Calculated properties

- rutile SnO2 (P42/mnm), S on O's site, charge +1, spin 1/2, about C2v symmetry, nucleus: Sn with 6 O at 2.06 to 2.10 Å, 3.75 Å from the atom with the most spin, mean of 2 alike: r²SCAN on HSE06 geometries (remark: this charge is never the stable one) Voronoi spin population of the atom -0.001 electrons
- wurtzite GaN (#186), Be atom occupying a Ga lattice site neighboring the Be interstitial, charge +1, Cs symmetry, atom: the defect's Be with the longer distance to its nearest N, with 4 N, 1 Be and 3 Ga as neighbours: r2SCAN meta-GGA ωE (stiffest axis, all other atoms clamped) 732 cm-1, Einstein wavenumber along the intermediate principal axis (all other atoms fixed) 646 cm-1, lowest principal Einstein frequency of the atom with the rest of the lattice held fixed 445 cm-1
- a Si vacancy near the interface of SiO2 on 4H-SiC(1-100), 2.1 Å into the 4H-SiC from interface 2, at a site bonded to 4 C: HSE06 hybrid DFT (remark: one site in one model; the defect moves or rebonds away from this site) total spin magnetization in charge state +1 1 Bohr magnetons, R_min(C-C) across the vacancy (charge +1) 1.53 Å, Hirshfeld spin moment of the C atom carrying the most spin, charge state +1 0.45 Bohr magnetons
- clean bixbyite In₂O₃(111) surface, etch step *InF2 + HF(g) → *InF2-F + H (on 1 O), where F is shared with In and In (HF splitting its H-F bond; once the site has reacted with 2 HF), 1.78 nm² cell: r²SCAN+rVV10 HOMO level of the slab before the etch step (E_vac = 0) -6.66 eV, LUMO level of the slab before the etch step (E_vac = 0) -5.24 eV, Δμ⊥ per cell (initial surface → adsorbed products, outward positive) -0.10 e Å
- β-Si₃N₄(0001) surface with 6.0 NH₂ groups and 6.0 NH groups per nm², etch step (*N)2Si(OH)2 + HF(g) → (*N)SiF(OH)2 + *NH (HF breaking the Si-N back bond; once the site has reacted with 1 H2O; the site also has a dative bond to *NH2), 1.50 nm² cell: rev-vdW-DF2//r²SCAN+rVV10 (remark: not checked against measurements; includes the relief of any strain from the step before; other bonds change too) product energy relative to the separated reactants -1.73 eV
- cleavage of Al(CH₃)₃Br* into Al(CH₃)₃* + Br* on a D0₂₃ ZrAl₃(110) slab terminated by Al: optB88-vdW//rev-vdW-DF2 (remark: this method puts whole depositions too far uphill) reaction energy for separately adsorbed reactants and products -0.58 eV
- amorphous In-Ga-Zn-O (In:Ga:Zn = 1:1:2), H atom (neighbours Ga at 1.51 Å (which has 3 O), Zn at 2.15 Å (4 O); nearest O at 2.14 and 2.47 Å) at an O vacancy with one H 3.4 Å away (charge 0; as H on metal; the missing O was bonded to 2 Ga and 1 Zn; the metals nearest to the vacant site are Ga at 1.3 Å, Ga at 2.0 Å, Zn at 2.6 Å, Zn at 3.1 Å and Zn at 3.4 Å): r2SCAN meta-GGA (remark: not checked against measurements; a learned potential made the glass; this form is never the stable one in HSE06) isotropic hyperfine constant A_iso of ¹H 4.6 MHz, ¹H HFCC (smallest-magnitude principal component) 3.1 MHz, principal value of A(¹H) with the second-largest magnitude 3.8 MHz, largest-magnitude principal value of the ¹H hyperfine tensor 6.9 MHz
- the aqueous conversion of [Ni(H2O2)(O2)(H2O)4]⁺ (octahedral, quartet, ligand bound by 1 O and 1 OH, protonated at O and coordinated O) to [Ni(H2O2)(O2)(H2O)3]⁺ (octahedral, doublet, ligand bound by 2 O and 1 OH, protonated at O and coordinated O), balanced by liquid water; ligand, in any protonation state: peroxide: ωB97M-V/SMD//B3LYP-D4 with no outer waters (remark: not checked against measurements; a ligand is largely a radical, so the oxidation state is only formal) ΔG°(25 °C) 61.2 kJ mol⁻¹
- COOH on Mo(110) in the presence of preadsorbed EtCp (2.3 ligands/nm²), 1.75 nm² cell: rev-vdW-DF2 Bader charge on the adsorbate (net) -0.97 e, ΔWF on adsorption 0.10 eV, highest harmonic vibrational frequency of the adsorbate 3565 cm-1
- reaction Ti(CH3)2Cp2* + H* → Ti(CH3)2(Cp)* + CpH* on Si/Ti-terminated Ti5Si3(0001): harmonic transition-state theory on rev-vdW-DF2 (remark: this method missed its lab check on barriers; the program warned about an electronic state; a much lower path may exist; only an estimate, as no saddle converged) log₁₀(k1/s⁻¹), forward step, per site with θ = 1 for each adsorbed reactant, T = 200 °C -7.1, log₁₀(k1/s⁻¹), forward step, per site with θ = 1 for each adsorbed reactant, T = 300 °C -3.7, log₁₀(k1/s⁻¹), forward step, per site with θ = 1 for each adsorbed reactant, T = 400 °C -1.2, log10 of the site-normalized backward rate constant in s⁻¹ at unit coverages, 300 °C -13.8
- tetragonal (P42/nmc) ZrO₂ co-doped with 12.5 at.% Sc and 6.25 at.% Mo (cation basis), stress-free, one quasi-random Zr26Sc4Mo2O64 cell: HSE06 on r²SCAN+rVV10 geometries (remark: not checked against measurements) computed Eg (counting any defect levels) 3.63 eV
- AlSb (F-43m), Ti on Al's site, charge -1, 2 unpaired electrons: r2SCAN meta-GGA on-site IFC of Ti (isotropic) 8.4 eV/Å²
- InGaZnO₄ (#10), Zn-on-Ga antisite neighboring a missing Ga atom, with its cations ordered, net spin 0 μB at charge -2 and 1 μB at charge -3, in a metastable form at charge -2: HSE06 hybrid DFT (remark: one charge is never the lowest (negative U); may be a broken-symmetry spin state; the pair isn't bound at some charges; the carrier's state changes on the way, so the curve is extrapolated; the carrier changes its orbital on the way; such barriers missed their lab check, and real ones can be far lower) Eb (Marcus), electron capture, q = -2 0.07 eV
- reaction Ni(dmap)2* → Ni(CH3N(CH3)CHCH(CH3)O)(dmap)* + H* on Ni/Si-terminated NiSi(111) precovered with 2.6 H per nm², 1.54 nm² cell, dmap: 1-dimethylamino-2-propoxide: RPBE//rev-vdW-DF2 (remark: the clean surface was searched harder than the layer; further bonds break past the saddle) difference in gas-referenced transition-state energy between the covered and clean surfaces (covered − clean) 0.57 eV
- outward O diffusion at the mixed Mo/Si-terminated (110) surface of tetragonal MoSi₂, 1.9 O atoms/nm², from its most stable site 2.15 to 4.3 Å deep to that up to 2.15 Å deep: rev-vdW-DF2 (remark: not checked against measurements) overall electronic energy barrier (w/o ZPVE) 0.81 eV, change in the energy barrier on including zero-point energy -0.04 eV, preexponential factor A at 300 °C 1.1e+13 s⁻¹
- amorphous oxide of In and Ga in the atomic ratio 1:5, O atom (bonded to 3 Ga; 2.99 Å from the defect) at an O vacancy (charge 0; the missing O was bonded to 1 In and 2 Ga; nearest metals Ga at 1.3 Å, Ga at 1.4 Å, In at 2.6 Å, Ga at 3.3 Å and In at 3.7 Å): r2SCAN meta-GGA (remark: not checked against measurements; a learned potential made the glass; with the core hole its sign may differ) initial-state O 1s core-level binding energy shift relative to the O average in the defect-free film 0.10 eV, ΔEB(O 1s, initial state) with respect to the same site in the defect-free cell -0.24 eV
- gaseous SeO2Cl2, name: dichlorodioxoselenium: G0W0@ωB97X-D3(BJ)//ωB97X-D3(BJ) (remark: not checked against measurements) binding energy of occupied level 11 counted down from the HOMO, degenerate levels counted once 21.5 eV, binding energy of occupied level 12 counted down from the HOMO, degenerate levels counted once 26.9 eV, binding energy of occupied level 13 counted down from the HOMO, degenerate levels counted once 27.7 eV, binding energy of occupied level 14 counted down from the HOMO, degenerate levels counted once 31.0 eV, binding energy of occupied level 15 counted down from the HOMO, degenerate levels counted once 33.7 eV
- wurtzite AlN (#186), As atom occupying an Al lattice site, net spin 0 μB at charge +2 and 1 μB at charge +1: DD-r²SCAN (remark: one charge is never the lowest (negative U)) (2+/+) charge transition level above the VBM 4.11 eV, (2+/+) charge transition level below the CBM 2.53 eV
- rutile TiO₂ (#136), Ag atom occupying a Ti lattice site, charge -2, spin 1/2, about C2h symmetry, nucleus: O with 2 Ti at 1.85 Å and 1 Ag at 2.12 Å, 2.12 Å from the atom with the most spin, mean of 2 alike: r²SCAN on HSE06 geometries ¹⁷O CQ -2.63 MHz, Voronoi spin population of the atom 0.044 electrons
- m-HfO₂, Ba atom occupying a Hf lattice site neighboring a W atom occupying a Hf lattice site, charge +1, spin 1/2, about C1 symmetry, nucleus: O with 3 Hf at 2.05 to 2.12 Å, 2.65 Å from the atom with the most spin: r²SCAN on HSE06 geometries (remark: a lower, rearranged state exists; in a test radical the isotropic part was over 25% off the all-electron value) isotropic part of the ¹⁷O hyperfine tensor -8.17 MHz, ¹⁷O dipolar hyperfine coupling T (A∥ = a_iso + 2T) -5.07 MHz
- hafnon (HfSiO₄), Fe atom occupying a Hf lattice site, charge -1, spin 5/2, about D2d symmetry, nucleus: Si with 4 O at 1.61 to 1.64 Å, 2.99 Å from the atom with the most spin, mean of 2 alike: PBEsol on HSE06 geometries (remark: the isotropic part lacks core polarization) isotropic hyperfine constant a(²⁹Si) 1.28 MHz, anisotropic HF interaction constant b for ²⁹Si (defined by A∥ = a + 2b) -0.48 MHz
- indium interstitial in amorphous Zr₂Al₂O₇, charge +3, Fermi level at mid-gap, mean over cells' lowest sites: PBEsol on r²SCAN geometries (remark: not checked against measurements; a learned potential made the glass) solution energy with respect to elemental bulk In 0.67 eV, solution energy referenced to the isolated In atom -2.05 eV
- Langmuir–Hinshelwood step H₂O* + F* → HF* + OH* on the (111) surface of Rh precovered with 11.9 F per nm², 1.01 nm² cell: rev-vdW-DF2 (remark: this method missed its lab check on clean surfaces' barriers; an adsorbed state may be short-lived; the barrier may be too low, as DFT didn't follow the whole path) activation barrier for the back reaction starting from separately adsorbed products 1.22 eV
- clean Si(111)(2×2), adatom–rest-atom model, Si atom (in C3H9Si; bonded to 3 C, and to Si of the surface) of reacted SiMe3Cl (split into C3H9Si (on Si) and Cl (on Si)), coverage 0.65 per nm²: r²SCAN on r²SCAN+rVV10 geometries (remark: the real surface's full reconstruction is left out; other products may be lower) Bader charge on Si in the ground state 2.33 e, Bader charge of Si with the core hole (hole charge included) 1.03 e, Bader electrons gained by the adsorbate upon core-hole creation (overestimates the charge transfer) 0.96